With DFT-PBEsol, we obtain for Ni3Cu (space group P4/mmm) a net spin moment of 0.41 μB/atom. Calculations on Sn$_{\mathrm{In}}$ (4-fold site) in In$_7$Pd$_3$ (space group Im$\bar{3}$m, #229) (on 1 of 28 sublattice sites) with vdW-DF3-opt2 (remark: doubtful: it includes the strain energy of another functional's geometry) yield a ΔE$_{sub}$ of 0.20 eV. Calculations on the CoNiSi(001) surface (space group Pnma, #62) (t$_{film}$ = 3.5 Å) with PBEsol+SOC yield an E$_{vac}$ − E$_F$ of 4.54 eV. With mBEEF, we obtain for C$_5$MoTa$_2$Zr$_2$ (space group Cm, #8) a near-Fermi-level density of states (DOS, window half-width ≈ 0.4 eV) of 0.291 states/eV per atom. Calculations on a (110) film of LaYInGa (about 8 Å thick) with DFT-r2SCAN yield an E$_{vac}$ − E$_F$ of 3.45 eV. With DFT-PBEsol, we obtain for CrMo$_5$N$_8$W$_2$ (space group P3m1, #156) a near-Fermi-level density of states (DOS, window half-width ≈ 0.4 eV) of 0.463 states/eV per atom. Calculations on the NiSi$_2$Zr(001) surface (space group Cmcm, #63) (t$_{film}$ = 7.6 Å) with DFT-HSE06 yield a near-Fermi-level density of states (DOS, window half-width ≈ 0.2 eV) of 0.301 states/eV per atom. With r2SCAN+D3(BJ), we obtain for Ge$_{\mathrm{Bi}}$ (site 3 of 4) in Bi$_4$S$_2$Sb$_2$Te$_7$ (space group P1, #1) (on 1 of 8 sublattice sites) (remark: doubtful: it includes the strain energy of another functional's geometry) a ΔE$_{sub}$ of 0.87 eV. Calculations on a neutral Ge vacancy in NaInGe (space group F-43m) (24-atom cell, from the pure elements) with MACE-MPA-0 (machine-learned potential) yield a ΔE$_f$ of 0.39 eV. Calculations on Mo$_3$Ta$_4$W$_2$ (space group P$\bar{3}$m1, #164) with AM05 (remark: doubtful: it includes the strain energy of another functional's geometry) yield a formation energy per atom of -0.14 eV/atom. With r2SCAN+D3(BJ), we obtain for V$_{\mathrm{Rb}}^{×}$ in ordered Rb$_{0.5}$K$_{1.5}$AuP (space group Pm, #6) (32-atom simulation cell, with respect to the elemental phases) a ΔE$_f$ of 1.51 eV. With DFT-PBEsol, we obtain for Au$_2$NiZn$_2$ (space group C2/m, #12) a calculated band gap of 0.00 eV. With DFT-HSE06, we obtain for B$_{\mathrm{i}}^{×}$ in Cu$_2$Ni (space group P$\bar{3}$m1, #164) (cell size N$_{atoms}$ = 27) a near-Fermi-level density of states (DOS, window half-width ≈ 0.4 eV) of 0.372 states/eV per atom. Calculations on the (001) surface of ScNi2Ge3 (space group I4/mmm) (11.9 Å film) with DFT-r2SCAN yield a mean distance to the closest neighbouring atom of 2.426 angstrom, a film thickness measured between the outermost atomic centers of 9.692 angstrom and a closest atom–atom distance of 2.251 angstrom. With DFT-HSE06, we obtain for Ge$_{\mathrm{Si}}$ (site 1 of 4) in Ni$_3$Si$_8$Ti (space group R$\bar{3}$m, #166) (12.5% Ge-doped) a near-Fermi-level density of states (DOS, window half-width ≈ 0.4 eV) of 0.315 states/eV per atom. Calculations on the PtSrZn(100) surface (space group P4/nmm, #129) (t$_{film}$ = 8.7 Å) with PET-MAD-S 1.6 (machine-learned potential) yield an E$_{surf}$ of 0.91 J/m². With rev-vdW-DF2, we obtain for Sn substituting for Te in AgGaTe2 (space group I-42d) (1 in 16) a calculated occupied-unoccupied gap of 0.086 eV. Calculations on a sheet of InRhF6 (space group C2/m) (3 layers) with SCAN yield an IP of 7.75 eV. Calculations on the Al$_2$CaPt(11$\bar{2}$0) surface (space group R3m, #160) (t$_{film}$ = 6.5 Å) with PET-MAD-S 1.6 (machine-learned potential) yield an E$_{surf}$ of 1.20 J/m². Calculations on Ba5Se4Te (space group I4/m) with DFT-HSE06 yield an atomic volume of 37.9 Å³ per atom. With DFT-HSE06, we obtain for Co$_2$NiSi$_2$Ti (space group P2$_1$/m, #11) a near-Fermi-level density of states (DOS, window half-width ≈ 0.4 eV) of 0.367 states/eV per atom. Calculations on V$_{\mathrm{Al}}^{×}$ (site 2 of 3) in AgAl$_4$Pt$_3$Sr$_2$ (space group P$\bar{4}$m2, #115) (cell size N$_{atoms}$ = 30) with r2SCAN+SOC yield a near-Fermi-level density of states (DOS, window half-width ≈ 0.4 eV) of 0.478 states/eV per atom. Calculations on Ag$_3$Br$_6$ClI$_2$ (space group C2/m, #12) with PBEsol+D3 (remark: doubtful: it includes the strain energy of another functional's geometry) yield a formation energy per atom of -0.39 eV/atom. With DFT-r2SCAN, we obtain for the Cu$_2$PdSn$_4$(10$\bar{1}$1) surface (space group R$\bar{3}$m, #166) (t$_{film}$ = 3.7 Å) a mean distance to the closest neighbouring atom of 2.559 angstrom, a film thickness measured between the outermost atomic centers of 2.365 angstrom and a closest atom–atom distance of 2.522 angstrom.